monoclinic HfO2, Ta_Hf–N_O complex, charge +1, spin 1/2, on the O site with 3 Hf at a mean 2.08 Å, about C1 symmetry, nucleus: O with 3 Hf at 2.03 to 2.16 Å, 2.8 Å from the atom with the most spin by DD-PBE0 on HSE06 geometries (remark: this charge is never the stable one) -> isotropic ¹⁷O HFCC -9.37 MHz, anisotropic part b of the ¹⁷O hyperfine interaction (A∥ = a_iso + 2b) -4.94 MHz, ¹⁷O quadrupolar coupling constant CQ 0.87 MHz, atomic spin population (Voronoi partitioning) 0.029 electrons
In2O3 in the amorphous phase, O atom (bonded to 4 In; 3.06 Å from the defect) at interstitial H (charge +1; as a hydroxyl; nearest metals In at 2.6 Å, In at 2.7 Å, In at 2.7 Å, In at 2.9 Å and In at 2.9 Å) by DFT (r2SCAN) (remark: such values missed their lab check; a learned potential made the glass) -> oxygen-17 quadrupolar coupling C_Q -2.86 MHz, asymmetry ηQ of the quadrupole coupling tensor 0.75
transition state for diffusion of F into the Al-terminated γ-TiAl(110) surface, indices of the four-atom cell, the most weakly bound atom of an adsorbed layer of 10.2 F atoms/nm² (7 per cell), with the others left on the surface, between its most stable site on the surface and that up to 2.15 Å deep by rev-vdW-DF2 -> largest F-induced displacement of a host atom (all F atoms in the cell combined) 0.85 Å, E_strain of the host lattice (whole cell, due to all F atoms) 3.28 eV
3-atom Bi cluster on the bare TiC(100) surface, most stable three-dimensional or standing geometry by r2SCAN+rVV10 -> min. d(Bi–Bi), intracluster 2.88 Å, shortest bond length to surface C 2.30 Å, net atomic charge summed over the cluster, Bader method 0.22 e, net spin magnetisation of the cluster by Hirshfeld partitioning 0.0 Bohr magnetons, adhesion energy of the cluster to the support, without cluster relaxation energy (positive = attractive) 3.73 eV
the reaction CH4* → CH3* + H* on Al/Cu-terminated θ-CuAl2(101) by r2SCAN+rVV10//rev-vdW-DF2 (remark: the same calculation in rev-vdW-DF2 missed its lab check) -> Ea from the adsorbed reactant 1.53 eV, transition-state energy referenced to the vapour-phase reactant 1.40 eV
amorphous InGaZnO_x (In/Ga/Zn molar ratio 3/2/1), O atom (bonded to 2 In and 1 Ga; 3.35 Å from the defect) at an O vacancy (charge +2; the missing O was bonded to 2 In and 1 Ga; nearest metals Ga at 2.3 Å, In at 2.5 Å, In at 2.6 Å, Zn at 2.9 Å and In at 3.1 Å) by LAK on r2SCAN geometries (remark: such values missed their lab check; a learned potential made the glass) -> oxygen-17 quadrupolar coupling C_Q 5.17 MHz
F in a subsurface interstice of ferromagnetic Co(0001), 2.1 × 10¹⁴ F atoms/cm², most stable position in the 2.15–4.3 Å depth range by rev-vdW-DF2 -> smallest of the three fluorine vibration frequencies in the rigid-lattice approximation 403 cm⁻¹, middle of the three vibrational frequencies of F (host atoms fixed) 413 cm⁻¹, frequency ν of the stiffest of the three localized F modes with the host held fixed 548 cm⁻¹
cubic BN (F-43m) with Si on 3.12% of the B sites (2.7×10²¹ cm⁻³), periodic array of neutral dopants, at the undoped r2SCAN lattice, no spin-orbit coupling by DFT (r2SCAN) (remark: the same calculation in HSE06 missed its lab check) -> computed doping-induced change in the separation of the host-like conduction and valence band edges -0.183 eV
ZnS (P63mc), hexagonal wurtzite, tensile loading parallel to [2-1-10], cell otherwise free to deform by DFT (r2SCAN) -> E_strain at tensile strain ε = 15% 100.5 meV atom⁻¹, E_strain at tensile strain ε = 17.5% 129.0 meV atom⁻¹, E_strain at tensile strain ε = 20% 158.6 meV atom⁻¹, E_strain at tensile strain ε = 22.5% 188.5 meV atom⁻¹, E_strain at tensile strain ε = 25% 218.4 meV atom⁻¹, E_strain at tensile strain ε = 27.5% 247.7 meV atom⁻¹
the aqueous oxidation of the Si-H bond of Si(SiH3)3-H (a cluster model of silicon) by peracetic acid, 3 further explicit waters, etchant at 1 mol/L, one-step oxidation by r2SCAN-D4/SMD//B3LYP-D4 (remark: this method missed its lab check; another saddle is lower in this method) -> activation free energy at 25 °C (largest rise from the reactants or any earlier minimum) 95.1 kJ mol⁻¹, base-10 logarithm of the per-bond Eyring rate in s⁻¹ at 25 °C and an etchant concentration of 1 mol L⁻¹ -3.9
bare hexagonal La2O3(0001), ordered monolayer of the sulfonic acid C18H38O3S (R-SO3H → RSO3* + H*, R = octadecyl, H* on a surface anion) by r2SCAN+rVV10 on rev-vdW-DF2 geometries (remark: this kind of calculation missed its lab check; at one density or more, includes a rearrangement of the surface) -> grafting density giving the lowest per-molecule energy (of 2.99, 3.74 and 4.99) 2.99 molecules/nm²
the aqueous conversion of [PbBr(H2O)4]⁺ (roughly square pyramidal, singlet) to [PbBr(H2O)2]⁺ (trigonal pyramidal, singlet), balanced by liquid water by PBE0-D3(BJ)/SMD//B3LYP-D4 with no outer waters (remark: not checked against measurements) -> standard Gibbs free energy change at 25 °C -8.1 kJ mol⁻¹
wurtzite GaN, v_N–P_N complex, total magnetic moment 1 μB for q = 0 and 0 μB for q = -1 by DFT (r2SCAN) (remark: this method missed its lab check) -> acceptor level (0/1-) above Ev 2.28 eV, acceptor level (0/1-) below Ec 0.09 eV
O impurity at the Σ5 (210)[001] symmetric tilt grain boundary in face-centered cubic Ag, ground-state interstitial site, Γ = 1/0.75 atoms/nm² by DFT (r2SCAN) (remark: this method missed its lab check) -> E_seg relative to an interstitial site in bulk Ag (negative if bound) -0.57 eV
α-Al2O3 (R-3c), N on O's site next to Si on Al's site, in its lowest form at each charge by hybrid DFT (HSE06) (remark: not checked against measurements) -> lowest principal elastic dipole moment at charge -2 and EF = Ev (positive sign: defect expands the lattice) 5.7 eV, intermediate principal component of the defect elastic dipole in charge state -2, Fermi energy at the valence-band maximum, positive for a defect that expands the host 26.9 eV, highest principal component of the elastic dipole tensor, P_max (charge state -2, Fermi level at the valence band maximum, positive for expansion of the host) 28.9 eV
Ta4N3 (I4/mmm), Sb hopping between interstitial positions, defect rock salt, vacancies ordered by RPBE on r2SCAN geometries (remark: not checked against measurements; a lower path may be missing) -> in-plane migration barrier, (001) plane 3.79 eV, upper bound on the migration barrier for three-dimensional diffusion 4.56 eV, transition-state solution energy of Sb, highest saddle, vs. elemental bulk Sb 11.55 eV
clean Ta(110), Si atom (in SiH; bonded to H, and to 4 Ta of the surface) of the adsorbed product of the step SiH3* → SiH2* + H* (earlier: SiH4 dissociates at its bond to H), areal coverage of 0.81 per square nanometer by RPBE ΔSCF on r2SCAN+rVV10 geometries (remark: its lab check passed, but had no case like this; the product may have lower forms) -> Si 2p3/2 binding energy (referenced to the Fermi level, calibrated to one measured line) 98.86 eV
antiparallel bilayer of WSi2N4 sliding from AbBcBbA BaAcAaB to AbBcBbA CbBaBbC stacking, bottom-up stacking notation, uppercase anions by rev-vdW-DF2 (remark: not checked against measurements; this method probably binds layers somewhat too strongly) -> interlayer binding energy (in AbBcBbA BaAcAaB stacking) 25.94 meV/Å², sliding barrier (out of AbBcBbA BaAcAaB stacking) 39.68 meV per unit cell, sliding barrier per area (out of AbBcBbA BaAcAaB stacking) 5.415 meV/Å², sliding barrier (out of AbBcBbA CbBaBbC stacking) 0.54 meV per unit cell
H_i near Al2O3/As-terminated GaAs(001), 2.4 Å into the GaAs from interface 2, the lower As-terminated (001) face of GaAs against Al2O3, bonded to 1 As at charge +1, bonded to 1 Ga at charge -1 by DFT (r2SCAN) (remark: one site in one model; its depth differs with its charge; the same calculation in HSE06 missed its lab check) -> U_eff (q = 0) -1.97 eV
bare MgO(100), reaction Mg* + 2 HCl(g) + DME(g) → Mg vacancy holding 2 H + MgCl2(DME)(g) (DME = 1,2-dimethoxyethane) at a top Mg atom (originally bonded to 5 O), 1.41 nm² cell by rev-vdW-DF2//r2SCAN+rVV10 (remark: not checked against measurements) -> ΔE_rxn per atom removed (overall reaction) -0.65 eV
single Zn atom on freestanding monolayer 1H-MoS2 with a top-and-bottom S pair both substituted by O by RPBE on r2SCAN+rVV10 geometries (remark: the same calculation in r2SCAN+rVV10 missed its lab check) -> Eb at the lowest-energy site, relative to the free atom (positive = bound) -0.23 eV, ΔETS for atom permeation, referenced to the gas-phase atom 5.81 eV, energy of the most strongly bound site measured from the adatom state on the pristine sheet 0.08 eV, ETS for penetration vs. adatom on the pristine sheet 5.66 eV
F adatom on Si-terminated TaSi2(10-12) at an F precoverage of 19.6 nm⁻², supercell area of 1.53 nm² by rev-vdW-DF2 (remark: the surface itself rearranges; the layer rearranges into a lower form than its reference; the layer has a lower arrangement that the search missed; may include a further rebuilding of the surface) -> q_ads (Bader) -0.83 e, ΔΦ (after minus before adsorption) 0.05 eV, upper end of the adsorbate's harmonic vibrational spectrum 671 cm⁻¹
amorphous InGaZnO_x (In/Ga/Zn molar ratio 4/2/3), O atom (bonded to 2 In and 1 Zn; 2.81 Å from the defect) at an O vacancy with one H 2.8 Å away (charge -1; as H on metal; the missing O was bonded to 3 In; the metals nearest to the vacant site are In at 1.9 Å, In at 2.0 Å, In at 2.5 Å, In at 3.1 Å and In at 3.2 Å) by DFT (r2SCAN) (remark: not checked against measurements; a learned potential made the glass; metals trap two of the electrons, and in HSE06 such forms are almost never as stable as charge +1; without the cell's charged background, about 0.2 eV higher per unit of positive charge; with the core hole its sign may differ) -> O 1s binding energy shift in the initial-state approximation, relative to the O mean in the pristine film -0.21 eV, initial-state O 1s core-level shift (CLS) from the same atom's binding energy in the pristine structure 0.12 eV
α-AlF3(01-12) at the hexacoordinated surface site, reaction Al* + 3 F* + HBr(g) → Al vacancy + AlF2Br(g) + HF(g) at a top Al atom (originally bonded to 6 F), 1.92 nm² supercell by rev-vdW-DF2//r2SCAN+rVV10 (remark: r2SCAN+rVV10 missed its lab check on which materials etch) -> ΔE_rxn per atom removed (overall reaction) 5.06 eV